Simulation summary

Compound & System & Theory & Remark & Result \\
\hline
hydrogen-passivated Si(100)-2×1 surface with one hydrogen atom on each dimer atom & etch step (*O)2(*SiH)SiH + H(g) → (*O)(*SiH)SiH• + *OH (H• breaking the Si-O back bond, from the O side; O inserted in two of its back bonds), 1.18 nm² cell & r2SCAN+rVV10 & its k-points omit Γ, so the gap may be too wide & highest occupied level of the slab (before the step, relative to vacuum) -5.26 eV; lowest unoccupied level of the slab (before the step, relative to vacuum) -3.48 eV; highest occupied level of the slab (after the step, with any gaseous product gone, relative to vacuum) -5.15 eV; lowest unoccupied level of the slab (after the step, with any gaseous product gone, relative to vacuum) -3.63 eV \\
amorphous SiO2 with 4.1 F per nm² & etch step (*O)SiF3 + HF(g) + HF(g) → *OH + HF(g) + SiF4(g) (HF breaking the last Si-O back bond, with a second HF as the proton's relay; once the site has reacted with 1 HF), at the Si that starts bonded to F at 1.56, F at 1.57, F at 1.57 and O at 1.61 Å, whose 1.61 Å bond breaks, 1.45 nm² cell & r2SCAN+rVV10 & one edge is a state of the slab's back; one patch of a glass that a learned potential made; one site of one small amorphous model; the surface is metastable, as it has a lower form & highest occupied level of the slab (before the step, relative to vacuum) -8.87 eV; lowest unoccupied level of the slab (before the step, relative to vacuum) -2.41 eV; highest occupied level of the slab (after the step, with any gaseous product gone, relative to vacuum) -8.34 eV \\